Calculated properties

compound & space group & method & remark & mixing enthalpy with respect to I-4 Ag2AlBSe4 and I-4 Ag2AlBTe4 [meV/atom] \\
\hline
Ag2AlBTeSe3 & P1 & hybrid DFT (HSE06) & doubtful: it includes the strain energy of another functional's geometry & 12.72 \\